Calculated properties

PBEsol run on NiPt5Si3 (Amm2), under biaxial strain of -3% in the (001) plane finished: longest distance from Si to its first shell of neighbours = 2.793 Å, strain normal to the (001) plane = 5.271 %
PBE run on GeSi2N4 (Cc), -0.8% uniaxial deformation along [010] finished: longest distance from Si to its first shell of neighbours = 1.785 Å, mean transverse strain = 0.203 %
r²SCAN run on Sn2Si7C (P1), -1.2% biaxial strain in the (001) plane finished: longest distance from Si to its first shell of neighbours = 2.573 Å, strain normal to the (001) plane = 0.600 %
PBE run on NiZrSi2 (Pmn21), under biaxial strain of -1.6% in the (001) plane finished: longest distance from Si to its first shell of neighbours = 2.948 Å, strain normal to the (001) plane = 1.592 %
PBE+D3(BJ) run on orthorhombic silicon disulfide finished: longest distance from Si to its first shell of neighbours = 2.140 Å
PBE run on ZrSi5N8 (Pm), under biaxial strain of -1.5% in the (010) plane finished: longest distance from Si to its first shell of neighbours = 1.813 Å, strain normal to the (010) plane = 0.728 %
PBE run on MoSi2C3 (Imm2) finished: longest distance from Si to its first shell of neighbours = 1.907 Å
PBEsol run on Zn2GeSiN4 (Pc), -2.4% uniaxial deformation along [001] finished: longest distance from Si to its first shell of neighbours = 1.761 Å, mean transverse strain = 0.614 %
PBE run on ordered Ge1.5Si1.5N4 (Pm), under biaxial strain of +2.4% in the (100) plane finished: longest distance from Si to its first shell of neighbours = 1.817 Å, strain normal to the (100) plane = -1.845 %
r²SCAN run on Si8CGe7 (Amm2) finished: longest distance from Si to its first shell of neighbours = 2.418 Å
PBEsol run on Ti3TaSi4 (Pmmm), -1% uniaxial deformation along [001] finished: longest distance from Si to its first shell of neighbours = 2.888 Å, mean transverse strain = 0.458 %
PBE run on silicon dioxide (SiO2) (C2), under biaxial strain of +1.5% in the (001) plane finished: longest distance from Si to its first shell of neighbours = 1.656 Å, strain normal to the (001) plane = -1.167 %